V3Ru2Pt3 (Immm) | r²SCAN | mean Bader charge (V) 1.21 e | mean Bader charge (Ru) -0.29 e | mean Bader charge (Pt) -1.01 e
CoPd2Te6 (P-31m) | r2SCAN+rVV10 | mean Bader charge (Co) 0.15 e | mean Bader charge (Pd) -0.18 e | mean Bader charge (Te) 0.03 e
HoNiAl4 (Cmcm) | r²SCAN | mean Bader charge (Ho) 1.39 e | mean Bader charge (Ni) -3.73 e | mean Bader charge (Al) 0.58 e
FrZn2F6 (P-31m) | r²SCAN | mean Bader charge (Fr) 0.97 e | mean Bader charge (Zn) 1.63 e | mean Bader charge (F) -0.70 e
C14H13N3O2 (P-1) | r2SCAN+rVV10 | mean Bader charge (C) 0.38 e | mean Bader charge (H) 0.07 e | mean Bader charge (O) -1.19 e | mean Bader charge (N) -1.32 e
C13H11CuN3O2S (P-1) | r2SCAN+rVV10 | mean Bader charge (Cu) 1.19 e | mean Bader charge (C) 0.20 e | mean Bader charge (O) -1.20 e | mean Bader charge (N) -1.35 e | mean Bader charge (H) 0.23 e | mean Bader charge (S) 0.12 e
Cd2PdO4 (Pbam) | r²SCAN | mean Bader charge (Cd) 1.30 e | mean Bader charge (Pd) 1.48 e | mean Bader charge (O) -1.02 e
Bi4O5F2 (P21) | r²SCAN | mean Bader charge (Bi) 1.96 e | mean Bader charge (O) -1.23 e | mean Bader charge (F) -0.83 e
Rb4LiNp3O12 (I4/mmm) | r2SCAN+U | mean Bader charge (Rb) 0.86 e | mean Bader charge (Li) 0.94 e | mean Bader charge (Np) 2.86 e | mean Bader charge (O) -1.08 e
Rh2CrGa (Fm-3m) | r²SCAN | mean Bader charge (Rh) -0.75 e | mean Bader charge (Cr) 0.98 e | mean Bader charge (Ga) 0.51 e
1T-TiTe2 | r2SCAN+rVV10 | mean Bader charge (Ti) 1.48 e | mean Bader charge (Te) -0.74 e
Tl3U2PuSe6 (C2/m) | r2SCAN+rVV10 | mean Bader charge (Tl) 0.55 e | mean Bader charge (U) 1.84 e | mean Bader charge (Pu) 1.63 e | mean Bader charge (Se) -1.16 e